DFT results

formula & symmetry & case & functional & remark & result & experimental value \\
\hline
LaVO$_4$ & No. 14 & Mg replacing La & hybrid DFT (HSE06) & - & trap level E$_t$ − E$_v$ (3+/2+) 0.66 eV; trap depth E$_c$ − E$_t$ (3+/2+) 4.49 eV; trap level E$_t$ − E$_v$ (2+/+) 1.14 eV; trap depth E$_c$ − E$_t$ (2+/+) 4.01 eV; trap level E$_t$ − E$_v$ (+/-) 1.58 eV; trap depth E$_c$ − E$_t$ (+/-) 3.57 eV & - \\
WMo$_2$O$_8$ & No. 12 & - & r²SCAN+U+rVV10 & - & modulus of the W atomic spin moment with SO coupling 0.64 μ_B & - \\
Zn$_8$TeSe$_7$ & No. 216 & (110) face, terminated by Zn$_4$Se$_4$ over Zn$_4$TeSe$_3$, from the bulk band edges & DFT (r2SCAN) & - & conduction band minimum below the vacuum level 4.14 eV & - \\
Zn$_2$TeSe & No. 8 & N replacing Te, on the 2a site, fractional coordinates 0.43, 0, 0.8 & r²SCAN+rVV10 with HSE06 band edges & - & acceptor ionization energy (0/-) 0.05 eV; trap depth E$_c$ − E$_t$ (0/-) 2.05 eV & - \\
Tm$_6$Ni$_2$Ga & No. 71 & (101) face, terminated by Ga over TmNi and, on the other side, terminated by TmNi over 2 Tm & DFT (r2SCAN) & - & average surface energy 1.27 J/m^2; tensile surface stress averaged over both faces and all in-plane directions 0.5 N/m & - \\
AgCoS2 & R-3m & (10-14) surface, ending in S over AgCo, from the bulk band edges & DFT (r2SCAN) & - & IP 5.17 eV & - \\
YNiAl$_4$ & No. 63 & (112) face, terminated by Al over Ni & DFT (r2SCAN) & - & E$_{vac}$ − E$_F$ 4.25 eV & - \\
PrErH$_2$Cl$_4$ & No. 187 & Cl interstitial & r²SCAN+rVV10 with HSE06 band edges & 4f levels left out & trap level E$_t$ − E$_v$ (+/-) 2.54 eV; trap depth E$_c$ − E$_t$ (+/-) 2.46 eV & - \\
diamond cubic Si & No. 227 & defect pair of a substitutional Bi dopant and a substitutional Se dopant & hybrid DFT (HSE06) & - & pair binding energy (positive if bound) for Bi$_{Si}^{+}$ + Se$_{Si}^{0}$ → (Bi$_{Si}$-Se$_{Si}$)$^{+}$ 0.96 eV; pair binding energy (positive if bound) for Bi$_{Si}^{0}$ + Se$_{Si}^{0}$ → (Bi$_{Si}$-Se$_{Si}$)$^{0}$ 1.05 eV & - \\
Bi$_3$In$_4$S$_{10}$ & No. 2 & P replacing S, site multiplicity 2, Wyckoff letter i, coordinates 0.37, 0.52, 0.9 & r²SCAN with HSE06 band edges & - & trap level E$_t$ − E$_v$ (3+/-) 0.55 eV; trap depth E$_c$ − E$_t$ (3+/-) 1.03 eV & - \\
scheelite-type CaMoO$_4$ & No. 88 & O vacancy & hybrid DFT (HSE06) & further charges may be stable & full width at half maximum of the emission band at 300 K for electron capture at charge +2 0.76 eV & - \\
β-NaFeO2-type MgSnN$_2$ & - & neutral Sn vacancy, in the tin-rich limit & DFT (r2SCAN) & - & E$_f$ 5.64 eV & - \\
rock-salt GeTe & - & (111) face, terminated by half a layer of Ge over Te, from the bulk band edges & hybrid DFT (HSE06) & - & conduction band minimum below the vacuum level 4.05 eV & GeTe (R3m): electron affinity = 4.2 eV (2e+20 carriers per cm³, from Al-Al2O3-GeTe junction, tunnelling) \\
LaCuO$_2$ & No. 194 & (10-10) face, terminated by CuO$_2$ over 2 La & DFT (r2SCAN) & - & filled surface-state level above E$_v$ 0.39 eV; scalar surface stress ½ Tr f (positive if tensile) 0.2 N/m & - \\
Mg$_6$CdZnO$_8$ & No. 123 & N replacing O, 2f site at (0, 0.5, 0) & hybrid DFT (HSE06) & - & acceptor ionization energy (0/-) 0.86 eV; trap depth E$_c$ − E$_t$ (0/-) 2.11 eV & - \\
CsTaB$_2$O$_6$ & No. 31 & W replacing Ta & r²SCAN with HSE06 band edges & - & number of unpaired electrons per defect of charge +1 0.00; number of unpaired electrons per defect of charge 0 1; number of unpaired electrons per defect of charge -1 2 & - \\
Sr$_7$Hf(BO$_3$)$_6$ & No. 148 & (10-11) face, terminated by O over B, from the bulk band edges & DFT (r2SCAN) & - & conduction band minimum below the vacuum level 1.48 eV & - \\
BaAuSbTe3 & P21/m & (11-1) surface, ending in Te over Ba, from the bulk band edges & r²SCAN+rVV10 & - & IP 3.99 eV & - \\
baddeleyite TiO$_2$ & - & N replacing O, atomic position 4e: 0.05, 0.74, 0.54 & hybrid DFT (HSE06) & further charges may be stable & trap level E$_t$ − E$_v$ (3+/+) 1.49 eV; trap depth E$_c$ − E$_t$ (3+/+) 2.35 eV; trap level E$_t$ − E$_v$ (+/-) 1.56 eV; trap depth E$_c$ − E$_t$ (+/-) 2.28 eV & - \\
AgZrO(AsO4) & C2/c & (11-1) surface, ending in O over Zr, from the bulk band edges & hybrid DFT (HSE06) & - & conduction band minimum below the vacuum level 3.66 eV & - \\
CuNbS$_3$ & No. 62 & Ti replacing Nb, Δμ at the growth limit of lowest defect ΔH$_f$ & r²SCAN with HSE06 band edges & - & ΔH$_f$ (E$_F$ = E$_{VBM}$ + E$_g$/2) 0.28 eV & - \\
SrBi$_2$O$_6$ & No. 162 & O interstitial & r²SCAN with HSE06 band edges & - & trap level E$_t$ − E$_v$ (3+/2+) 0.72 eV; trap depth E$_c$ − E$_t$ (3+/2+) 2.05 eV; trap level E$_t$ − E$_v$ (2+/+) 0.98 eV; trap depth E$_c$ − E$_t$ (2+/+) 1.79 eV; trap level E$_t$ − E$_v$ (+/0) 1.80 eV; donor ionization energy (+/0) 0.97 eV & - \\
Ba$_3$Sc$_4$O$_9$ & No. 166 & - & DFT (r2SCAN) & - & E$_f$ -3.52 eV/atom & - \\
beta-La2WO6 & P212121 & La vacancy, site 4a at 0.24 0.05 0.17 & r²SCAN with HSE06 band edges & further charges may be stable & trap level E$_t$ − E$_v$ (3+/2+) 0.69 eV; trap depth E$_c$ − E$_t$ (3+/2+) 4.06 eV; trap level E$_t$ − E$_v$ (2+/+) 0.95 eV; trap depth E$_c$ − E$_t$ (2+/+) 3.79 eV; trap level E$_t$ − E$_v$ (+/0) 1.55 eV; donor ionization energy (+/0) 3.19 eV & - \\